{"formula": "orthorhombic TaMo2ReSe8", "sg": "Pmm2", "case": "neutral Se vacancy (next to 1 Mo and 2 Ta), calculated in a cell of 24 atoms", "xc": "hybrid DFT (HSE06)", "total magnetic moment per cell [μ_B]": 0.000, "largest on-site spin moment [μ_B]": 0.526}
{"formula": "tetragonal CrNi3", "sg": "P4/mmm", "case": "neutral Cr antisite on the Ni site (next to 12 Ni), 36-atom simulation cell, Cr-rich chemical potentials", "xc": "MACE-MPA-0 (machine-learned potential)", "formation energy E_f [eV]": 0.07}
{"formula": "(10-10)-oriented hexagonal YRh2Sn surface", "sg": "P63/mmc", "case": "7.7 Å thick", "xc": "hybrid DFT (HSE06)", "remark": "doubtful: it includes the strain energy of another functional's geometry", "surface energy per unit area [J/m2]": 1.70}
{"formula": "TaAu", "case": "(101) slab, around 8 Å thick, {221} surface in the parent cubic setting, substitutional Hg on the outermost Au sites", "xc": "hybrid DFT (HSE06)", "electron work function [eV]": 4.29}
{"formula": "rhombohedral NaSr3PbB3N6", "sg": "R-3m", "xc": "SCAN", "remark": "doubtful: it includes the strain energy of another functional's geometry", "heat of formation [eV atom⁻¹]": -1.04}
{"formula": "hexagonal CrMo2CN2", "sg": "P-6m2", "case": "S substituting for N, sublattice concentration 1/8", "xc": "DFT (PBEsol)", "ΔE_sub [eV]": 1.27}
{"formula": "cubic TiMnRuSn", "sg": "F-43m", "xc": "DFT (PBEsol)", "remark": "without LO-TO splitting", "top zone-centre optical mode [cm-1]": 241}
{"formula": "(10-11)-oriented AlB2-type ZrB2 surface", "case": "8.6 Å thick", "xc": "optB88-vdW", "calculated energy band gap [eV]": 0.00}
{"formula": "hexagonal Nb4AuSiC2", "sg": "P-6m2", "xc": "BEEF-vdW", "remark": "doubtful: it includes the strain energy of another functional's geometry", "heat of formation [eV atom⁻¹]": -0.49}
{"formula": "(11-20)-oriented trigonal RbGaPH surface", "sg": "P3m1", "case": "5.9 Å thick", "xc": "MS1", "valence band maximum below the vacuum level [eV]": 3.53}
{"formula": "rhombohedral BaSn4Sb2", "sg": "R-3m", "xc": "hybrid DFT (HSE06)", "remark": "doubtful", "average DOS within approximately ±0.4 eV of the Fermi level [states/eV per atom]": 0.484}
{"formula": "Ti3AlB4", "sg": "Pmmm", "xc": "DFT (r2SCAN)", "average DOS within approximately ±0.4 eV of the Fermi level [states/eV per atom]": 0.417}
{"formula": "hexagonal NbVN2", "sg": "P-6m2", "xc": "TM", "average DOS within approximately ±0.4 eV of the Fermi level [states/eV per atom]": 0.330}
{"formula": "(11-20)-oriented trigonal NiCu5 surface", "sg": "P-3m1", "case": "3.8 Å thick", "xc": "DFT (PBEsol)", "magnetic moment per atom [μB per atom]": 0.08}
{"formula": "tetragonal RhPt2Ni5", "sg": "I4/mmm", "xc": "DFT (r2SCAN)", "heat of formation [eV atom⁻¹]": -0.07}
{"formula": "monoclinic MoVPt2Se8", "sg": "P2", "xc": "PBEsol+SOC", "average DOS within approximately ±0.4 eV of the Fermi level [states/eV per atom]": 0.401, "largest on-site spin moment [μ_B]": 0.904, "largest absolute orbital contribution to an atom's magnetic moment [μ_B]": 0.010}
{"formula": "Li5NBr2", "sg": "Immm", "case": "(010) surface, 9.0 Å film", "xc": "HISS", "calculated energy band gap [eV]": 2.27}
{"formula": "orthorhombic In6NPSb4", "sg": "Pmm2", "case": "neutral In vacancy (next to 1 N), calculated in a cell of 24 atoms", "xc": "DFT (r2SCAN)", "displacement d_max of the most displaced host atom [Å]": 0.466}
{"formula": "orthorhombic PdZn5", "sg": "Amm2", "xc": "r2SCAN+rVV10", "calculated energy band gap [eV]": 0.00}
{"formula": "(100)-oriented monoclinic VPd2NiGe2 surface", "sg": "P21/m", "case": "6.2 Å thick", "xc": "DFT (r2SCAN)", "electron work function [eV]": 4.60}
{"formula": "Mn2CoO6", "case": "free-standing 2D crystal", "xc": "HISS", "valence band maximum below the vacuum level [eV]": 10.34}
{"formula": "(010)-oriented orthorhombic NiCu5Al6 surface", "sg": "Cmmm", "case": "12.3 Å thick", "xc": "hybrid DFT (HSE06)", "average DOS within approximately ±0.2 eV of the Fermi level [states/eV per atom]": 0.156}
{"formula": "(100)-oriented orthorhombic LaCuIn2 surface", "sg": "Cmcm", "case": "9.0 Å thick", "xc": "r2SCAN+SOC", "surface energy per unit area [J/m2]": 1.08}
{"formula": "(101)-oriented tetragonal CaCu4Zn2 surface", "sg": "I4/mmm", "case": "3.9 Å thick", "xc": "hybrid DFT (HSE06)", "remark": "doubtful: it includes the strain energy of another functional's geometry", "surface energy per unit area [J/m2]": 1.20}